At the GGA-PBEsol level, BaSiP2O8 (space group C2/m) (uniaxially strained by -2% along [010]) shows a total (electronic + ionic) dielectric constant of 8.5.